Relaxed structures from a DFT study of Ge on Ga's site at the Ga core of the 90° Shockley partial in GaAs (F-43m)

They can include metastable forms and reference structures, such as a clean host or a free molecule. Learned potentials proposed many of the starting structures, and made any amorphous part.

The defect in the dipole's cell (As288Ga287Ge, charge -1), relaxed in r2SCAN:
576
Lattice="19.6274 -19.6999 0.0151 21.968 19.6999 -0.0305 0 0 16.0337" pbc="T T T"
Ga 22.705 -15.984 0.021
As 22.617 -13.531 0.011
Ga 17.991 -12.709 0.013
Ga 24.9 -12.674 0.007
As 10.978 -10.254 0.018
As 17.967 -10.248 0.011
As 24.879 -10.233 0.005
Ga 20.286 -9.429 0.012
As 20.327 -6.972 0.015
As 27.204 -6.982 0.009
Ga 29.512 -6.191 0.024
Ga 8.591 -6.122 0.016
Ga 15.703 -6.141 0.005
Ga 22.648 -6.146 0.014
As 8.5 -3.657 0.019
As 15.832 -3.684 0.003
As 22.775 -3.689 0.018
As 29.561 -3.742 0.021
Ga 3.811 -2.866 0.014
Ga 18.195 -2.868 0.014
Ga 25.105 -2.861 0.021
As 18.533 -0.424 0.017
Ga 1.115 0.42 0.014
Ga 20.864 0.416 0.016
As 35.437 2.816 -0.012
As 7.624 2.894 0.002
As 21.144 2.867 0.011
As 14.354 3 0
Ga 23.482 3.699 0.015
Ga 37.741 3.703 -0.019
Ga 16.64 3.753 0.009
As 30.599 6.106 0.011
As 16.709 6.185 0.008
As 23.584 6.158 0.007
Ga 19.004 6.992 0.003
Ga 25.917 6.968 0.011
Ga 32.936 6.952 -0.008
As 12.131 9.42 -0.007
As 19.023 9.438 -0.001
As 25.947 9.433 0
Ga 14.439 10.189 0.007
Ga 21.321 10.265 -0.006
Ga 28.272 10.254 0.006
As 14.417 12.615 0.025
As 21.282 12.72 -0.016
As 28.245 12.723 -0.008
Ga 23.583 13.544 -0.015
As 23.477 16.001 -0.028
Ga 31.879 -3.026 0.15
As 3.468 -0.41 0.069
Ga 7.904 0.425 0.066
Ga 30.592 3.617 0.052
Ga 13.883 0.618 0.276
As 32.44 -0.637 0.555
Ga 11.642 0.62 1.304
As 34.705 -0.623 1.74
Ga 12.174 -6.054 1.944
As 12.238 -3.568 1.855
As 10.964 2.935 1.904
As 16.973 -16.82 2.006
Ga 19.272 -15.984 2.016
As 19.165 -13.531 2.013
As 26.042 -13.496 1.996
Ga 14.465 -12.744 2.013
Ga 21.468 -12.705 2.015
As 14.465 -10.26 2.009
As 21.441 -10.252 2.013
As 28.304 -10.246 1.996
Ga 30.611 -9.484 2.01
Ga 9.813 -9.394 2.026
Ga 16.798 -9.431 2.017
Ga 23.744 -9.421 2.014
As 30.6 -7.062 2.024
As 16.842 -6.962 2.024
As 23.781 -6.97 2.016
As 9.825 -6.897 2.015
Ga 19.181 -6.148 2.021
Ga 26.088 -6.147 2.015
As 5.023 -3.671 2.025
As 19.313 -3.69 2.029
As 26.203 -3.695 2.024
Ga 35.123 -3.032 1.972
Ga 21.658 -2.856 2.023
Ga 28.524 -2.893 2.048
Ga 14.683 -2.809 1.983
As 21.992 -0.411 2.014
As 28.852 -0.442 2.027
Ga 17.493 0.411 2.04
Ga 24.372 0.413 1.996
Ga 39.278 0.426 1.965
As 4.229 2.878 2.003
As 17.715 2.868 2.011
As 24.648 2.867 2.007
Ga 34.146 3.572 1.992
Ga 20.022 3.697 2.015
Ga 27.029 3.651 2.027
Ga 6.476 3.768 1.98
Ga 13.209 3.827 1.976
As 27.091 6.129 2.007
As 34.102 6.077 1.987
As 13.269 6.243 2.006
As 20.128 6.153 2.007
Ga 29.439 6.933 2.033
Ga 8.7 7.027 1.954
Ga 15.577 6.987 2.013
Ga 22.439 6.983 2.009
As 15.582 9.419 2.02
As 22.472 9.443 2.001
As 29.461 9.426 2.008
Ga 17.871 10.243 2.003
Ga 24.787 10.268 2.001
As 17.831 12.689 1.994
As 24.76 12.731 1.992
Ga 20.115 13.525 1.988
Ga 27.076 13.565 1.999
As 20.008 15.977 1.971
Ga 22.284 16.817 1.974
As 21.973 19.275 1.977
Ga 32.907 -6.338 2.063
As 32.902 -3.936 2.132
Ga 7.34 -2.795 2.067
As 15.201 -0.399 2.063
Ga 4.645 0.432 2.068
As 31.719 2.796 2.087
As 7.027 -0.338 2.202
Ga 31.181 0.393 2.328
As 11.746 -0.362 3.628
Ga 11.183 -2.751 3.913
As 38.1 -0.43 3.915
Ga 35.703 0.394 3.856
Ga 9.851 3.813 3.932
As 9.845 6.241 3.946
As 20.432 -16.821 4.018
Ga 22.718 -15.985 4.024
As 15.669 -13.548 4.012
As 22.616 -13.535 4.018
Ga 17.989 -12.718 4.016
Ga 24.905 -12.704 4.015
As 10.978 -10.264 4.023
As 17.969 -10.258 4.016
As 24.871 -10.26 4.016
Ga 13.298 -9.391 4.004
Ga 20.288 -9.435 4.017
Ga 27.166 -9.445 4.006
As 20.332 -6.979 4.018
As 27.173 -7.013 4.02
As 13.32 -6.899 3.983
Ga 29.471 -6.241 4.025
Ga 15.677 -6.11 4.023
Ga 22.65 -6.146 4.02
Ga 8.668 -6.006 4.026
As 36.238 -3.767 4.011
As 22.78 -3.694 4.02
As 15.773 -3.644 4.034
As 8.695 -3.494 4.032
Ga 3.781 -2.878 4.017
Ga 18.159 -2.851 4.025
Ga 25.104 -2.859 4.032
As 3.446 -0.421 4.018
As 25.427 -0.417 4.027
Ga 1.126 0.424 3.995
Ga 14.045 0.399 4.048
Ga 20.86 0.416 4.032
As 35.403 2.844 3.982
As 14.282 2.871 3.96
As 21.155 2.868 4.012
As 7.569 3.001 3.997
Ga 16.581 3.684 4.007
Ga 23.495 3.693 4.013
Ga 37.732 3.689 3.974
As 16.682 6.137 4.014
As 23.597 6.159 4.006
Ga 32.933 6.937 4.001
Ga 12.137 7.029 4.007
Ga 18.984 6.961 4.009
Ga 25.93 6.98 4.007
As 19.011 9.413 4.003
As 12.129 9.452 4.011
As 25.969 9.454 4
Ga 14.442 10.202 4.033
Ga 21.309 10.249 4.004
Ga 28.3 10.292 4.005
As 21.271 12.705 3.994
As 28.304 12.781 3.996
Ga 16.685 13.487 4.004
Ga 23.57 13.531 3.993
As 23.456 15.986 3.982
Ga 18.851 16.819 3.969
As 29.519 -3.829 4.05
Ga 31.8 -3.023 4.108
As 18.508 -0.408 4.082
Ga 27.797 0.343 4.116
As 28.161 2.814 4.051
Ga 30.569 3.586 4.11
As 30.597 6.085 4.058
As 14.42 12.624 4.058
Ga 8.068 0.614 4.298
As 31.457 -0.683 4.425
Ga 10.308 0.607 5.323
As 34.851 -0.475 5.936
Ga 39.255 0.415 5.932
As 10.941 2.928 5.907
As 16.95 -16.827 6.013
Ga 19.257 -15.995 6.018
As 19.156 -13.539 6.023
As 26.044 -13.495 6.031
Ga 14.492 -12.713 6.015
Ga 21.462 -12.713 6.022
As 21.433 -10.259 6.024
As 14.477 -10.24 6.004
As 28.31 -10.247 6.006
Ga 30.611 -9.459 6.028
Ga 9.812 -9.4 6.027
Ga 16.807 -9.427 6.016
Ga 23.737 -9.429 6.02
As 16.848 -6.967 6.012
As 23.769 -6.98 6.027
As 30.604 -7.035 6.035
As 9.824 -6.903 6.027
Ga 19.183 -6.153 6.018
Ga 26.074 -6.155 6.024
Ga 12.169 -6.056 6.007
As 4.999 -3.702 6.011
As 19.311 -3.699 6.016
As 26.179 -3.714 6.039
As 12.224 -3.566 6.004
Ga 21.65 -2.867 6.018
Ga 35.086 -2.935 6.004
Ga 7.301 -2.814 6.014
Ga 28.464 -2.828 6.02
As 21.962 -0.421 6.024
Ga 24.287 0.42 6.014
As 4.228 2.883 6.014
As 17.694 2.861 6.016
As 24.623 2.871 6.023
Ga 13.233 3.721 5.972
Ga 20.016 3.682 6.013
Ga 26.992 3.688 6.029
Ga 34.203 3.662 6.023
Ga 6.488 3.768 6.018
As 20.124 6.143 6.012
As 34.143 6.135 6.003
As 13.258 6.167 5.993
As 27.074 6.155 6.019
Ga 8.707 7.019 5.964
Ga 15.559 6.961 6.018
Ga 22.439 6.97 6.01
Ga 29.42 6.957 6.037
As 15.577 9.4 6.033
As 22.47 9.43 6.005
As 29.454 9.442 6.016
Ga 17.87 10.224 6.008
Ga 24.784 10.253 6.003
As 17.838 12.669 5.999
As 24.751 12.714 5.994
Ga 20.115 13.529 5.995
Ga 27.065 13.541 5.992
As 20.009 15.986 5.98
Ga 22.288 16.826 5.985
As 21.987 19.286 5.97
Ga 32.902 -6.269 6.074
As 32.873 -3.848 6.12
Ga 14.636 -2.783 6.06
As 28.989 -0.466 6.069
As 6.748 -0.402 6.11
Ga 4.471 0.423 6.054
Ga 17.316 0.418 6.078
As 31.886 2.778 6.114
As 14.919 -0.333 6.198
Ga 32.556 0.374 6.269
As 10.204 -0.389 7.632
Ga 10.817 -2.78 7.913
Ga 27.658 0.357 7.897
Ga 35.948 0.386 7.9
Ga 9.875 3.789 7.921
As 20.423 -16.823 8.026
Ga 22.706 -15.986 8.02
As 15.671 -13.534 8.024
As 22.618 -13.532 8.027
Ga 17.989 -12.71 8.027
Ga 24.902 -12.68 8.025
As 10.972 -10.265 8.033
As 17.962 -10.251 8.026
As 24.879 -10.238 8.026
Ga 13.303 -9.425 8.012
Ga 20.28 -9.433 8.026
Ga 27.18 -9.426 8.01
As 20.315 -6.979 8.03
As 27.2 -6.985 8.024
As 13.348 -6.948 7.99
Ga 22.632 -6.154 8.028
Ga 29.504 -6.186 8.036
Ga 8.593 -6.12 8.033
Ga 15.697 -6.145 8.02
As 36.235 -3.793 7.99
As 8.504 -3.657 8.033
As 15.825 -3.688 8.015
As 22.742 -3.703 8.034
As 29.543 -3.745 8.027
Ga 3.812 -2.867 8.026
Ga 18.187 -2.872 8.025
Ga 25.056 -2.863 8.022
As 18.514 -0.428 8.027
As 25.313 -0.421 8.045
As 38.244 -0.439 7.977
Ga 1.114 0.42 8.039
Ga 20.84 0.416 8.016
As 28.127 2.815 8.024
As 35.436 2.82 8.008
As 7.634 2.887 7.995
As 21.139 2.865 8.023
As 14.359 3.002 8.01
Ga 16.646 3.749 8.021
Ga 23.477 3.695 8.023
Ga 37.739 3.707 7.999
As 30.587 6.069 8.03
As 9.842 6.217 7.962
As 16.713 6.182 8.023
As 23.583 6.156 8.02
Ga 32.919 6.936 8.005
Ga 12.142 6.993 7.992
Ga 19.008 6.988 8.017
Ga 25.914 6.972 8.024
As 12.134 9.42 8.001
As 19.026 9.435 8.015
As 25.946 9.436 8.015
Ga 14.433 10.211 8.035
Ga 21.323 10.262 8.008
Ga 28.272 10.253 8.021
As 21.283 12.717 8
As 28.246 12.723 8.006
Ga 16.688 13.469 7.998
Ga 23.584 13.542 7.999
As 23.479 15.998 7.99
Ga 18.852 16.797 7.99
As 3.46 -0.414 8.095
Ga 7.93 0.417 8.072
Ga 30.539 3.561 8.07
As 14.406 12.645 8.065
Ga 31.847 -3.012 8.173
Ga 13.895 0.62 8.288
As 32.362 -0.621 8.604
Ga 11.646 0.623 9.303
As 34.673 -0.603 9.733
As 12.24 -3.572 9.869
As 10.971 2.938 9.904
As 16.976 -16.818 10.021
Ga 19.274 -15.981 10.029
As 19.163 -13.53 10.029
As 26.048 -13.516 10.018
Ga 14.455 -12.754 10.028
Ga 21.465 -12.706 10.027
As 14.458 -10.268 10.024
As 21.435 -10.255 10.028
As 28.305 -10.253 10.009
Ga 30.617 -9.5 10.018
Ga 9.812 -9.401 10.041
Ga 16.791 -9.438 10.033
Ga 23.738 -9.427 10.029
As 30.606 -7.079 10.023
As 16.832 -6.97 10.04
As 23.767 -6.979 10.03
As 9.827 -6.904 10.03
Ga 19.169 -6.156 10.037
Ga 26.073 -6.163 10.024
Ga 12.176 -6.058 9.961
As 5.031 -3.662 10.041
As 19.291 -3.698 10.047
As 26.158 -3.713 10.023
Ga 35.098 -3.01 9.995
Ga 21.628 -2.864 10.038
Ga 28.466 -2.912 10.027
Ga 14.685 -2.816 10.001
As 28.69 -0.455 9.96
Ga 24.218 0.43 10.03
Ga 39.293 0.431 9.986
As 4.22 2.886 10.018
As 17.714 2.862 10.027
As 24.616 2.872 10.033
Ga 34.132 3.554 10.007
Ga 6.477 3.741 9.962
Ga 20.022 3.692 10.032
Ga 26.998 3.673 10.028
Ga 13.217 3.828 9.986
As 20.13 6.149 10.023
As 27.076 6.144 10.031
As 34.088 6.062 10.003
As 13.271 6.243 10.018
Ga 29.431 6.926 10.041
Ga 8.702 7.02 9.961
Ga 15.58 6.984 10.026
Ga 22.44 6.982 10.024
As 15.584 9.416 10.033
As 22.475 9.443 10.016
As 29.46 9.422 10.023
Ga 17.875 10.239 10.02
Ga 24.789 10.271 10.017
As 17.836 12.685 10.011
As 24.764 12.735 10.008
Ga 20.12 13.52 10.006
Ga 27.082 13.568 10.012
As 20.014 15.972 9.991
Ga 22.289 16.814 9.992
As 21.975 19.272 10
Ga 32.891 -6.292 10.108
Ga 7.36 -2.815 10.094
As 15.196 -0.404 10.086
As 21.888 -0.413 10.055
Ga 4.615 0.447 10.094
Ga 17.491 0.407 10.063
As 31.685 2.747 10.118
As 32.852 -3.866 10.197
As 7.022 -0.336 10.229
Ga 30.967 0.365 10.353
As 11.733 -0.37 11.637
Ga 35.709 0.401 11.844
Ga 11.195 -2.765 11.932
As 38.1 -0.43 11.921
Ga 9.872 3.812 11.926
As 20.431 -16.819 12.033
Ga 22.712 -15.975 12.039
As 15.668 -13.546 12.027
As 22.61 -13.531 12.034
Ga 17.988 -12.718 12.031
Ga 24.902 -12.716 12.028
As 10.975 -10.269 12.039
As 17.965 -10.259 12.032
As 24.865 -10.273 12.03
Ga 27.16 -9.469 12.019
Ga 13.297 -9.397 12.021
Ga 20.284 -9.438 12.032
As 20.324 -6.983 12.034
As 27.156 -7.041 12.028
As 13.32 -6.905 12.001
Ga 29.467 -6.326 12.026
Ga 22.64 -6.152 12.033
Ga 15.676 -6.116 12.043
Ga 8.672 -6.025 12.043
As 29.45 -3.917 12.014
As 36.237 -3.764 12.016
As 22.756 -3.7 12.035
Ga 3.786 -2.881 12.034
Ga 25.074 -2.873 12.028
As 3.435 -0.424 12.037
As 25.324 -0.42 12.027
Ga 1.117 0.427 12.014
Ga 27.64 0.384 11.96
As 35.409 2.847 11.992
As 14.281 2.87 11.976
As 21.144 2.87 12.04
As 7.572 3.005 12.026
Ga 16.586 3.678 12.026
Ga 23.48 3.705 12.034
Ga 37.739 3.694 11.985
As 16.684 6.13 12.027
As 9.839 6.237 11.961
As 23.592 6.168 12.03
Ga 32.93 6.932 12.016
Ga 12.138 7.019 12.022
Ga 18.985 6.957 12.026
Ga 25.924 6.991 12.028
As 12.127 9.442 12.027
As 19.015 9.409 12.019
As 25.966 9.462 12.021
Ga 14.441 10.193 12.042
Ga 21.313 10.247 12.02
Ga 28.299 10.293 12.019
As 21.276 12.702 12.01
As 28.305 12.783 12.011
Ga 16.688 13.487 12.017
Ga 23.575 13.53 12.01
As 23.462 15.985 11.999
Ga 18.853 16.817 11.981
As 15.771 -3.649 12.055
As 8.711 -3.508 12.05
Ga 18.154 -2.855 12.051
As 18.485 -0.41 12.121
Ga 14.044 0.401 12.071
Ga 20.824 0.42 12.085
As 28.136 2.82 12.053
Ga 30.562 3.589 12.121
As 30.589 6.085 12.073
As 14.425 12.618 12.068
Ga 31.668 -3.048 12.202
Ge 8.091 0.62 12.302
As 31.143 -0.644 12.685
Ga 10.416 0.609 13.4
As 28.882 -0.615 13.811
As 34.809 -0.474 13.896
Ga 39.248 0.418 13.943
As 10.926 2.95 13.927
As 16.952 -16.826 14.026
Ga 19.258 -15.993 14.036
As 19.153 -13.538 14.039
As 26.043 -13.501 14.044
Ga 14.498 -12.708 14.033
Ga 21.458 -12.714 14.042
As 21.428 -10.261 14.04
As 28.308 -10.254 14.023
As 14.48 -10.238 14.022
Ga 30.612 -9.475 14.048
Ga 9.814 -9.403 14.044
Ga 16.81 -9.425 14.035
Ga 23.732 -9.437 14.033
As 16.852 -6.966 14.032
As 23.759 -6.989 14.039
As 9.826 -6.908 14.047
Ga 19.188 -6.152 14.039
Ga 26.066 -6.191 14.037
Ga 12.173 -6.063 14.025
As 5.006 -3.692 14.03
As 19.317 -3.698 14.039
As 26.134 -3.747 14.041
As 12.23 -3.572 14.023
Ga 28.441 -3.017 14.01
Ga 21.657 -2.864 14.045
Ga 35.079 -2.937 14
Ga 7.319 -2.828 14.019
As 4.216 2.896 14.032
As 17.691 2.862 14.041
As 24.618 2.88 14.043
Ga 13.243 3.717 13.992
Ga 20.013 3.687 14.039
Ga 26.981 3.688 14.034
Ga 34.224 3.673 14.036
As 20.123 6.146 14.034
As 34.148 6.143 14.019
As 13.252 6.164 14.014
As 27.075 6.155 14.036
Ga 15.559 6.95 14.03
Ga 8.707 7.013 13.987
Ga 22.436 6.976 14.033
As 15.579 9.386 14.038
As 22.471 9.436 14.026
As 29.453 9.447 14.031
Ga 17.871 10.22 14.021
Ga 24.786 10.259 14.025
As 17.842 12.665 14.01
As 24.755 12.721 14.015
Ga 20.118 13.527 14.009
Ga 27.071 13.546 14.012
As 20.013 15.984 13.99
Ga 22.29 16.826 13.999
As 21.979 19.286 13.983
As 30.603 -7.05 14.054
Ga 32.904 -6.293 14.079
As 32.871 -3.866 14.128
Ga 14.642 -2.784 14.082
As 6.751 -0.383 14.093
As 21.977 -0.417 14.059
Ga 4.453 0.444 14.055
Ga 17.308 0.419 14.113
Ga 24.304 0.431 14.054
As 31.902 2.807 14.126
Ga 6.478 3.763 14.07
Ga 29.419 6.966 14.051
As 14.911 -0.333 14.223
Ga 32.551 0.407 14.357
As 10.179 -0.398 15.661
Ga 10.818 -2.797 15.928
Ga 35.913 0.368 15.9
As 20.422 -16.823 16.043
As 15.673 -13.535 16.041
Ga 13.31 -9.419 16.031
Ga 27.182 -9.424 16.029
As 13.353 -6.944 16.01
As 36.239 -3.794 15.986
As 25.512 -0.42 15.991
As 38.226 -0.438 15.977
Ga 27.919 0.401 15.997
As 28.189 2.851 16.013
Ga 9.865 3.791 15.964
As 9.839 6.218 15.986
Ga 12.139 6.993 16.017
Ga 16.69 13.466 16.006
Ga 18.855 16.799 15.995
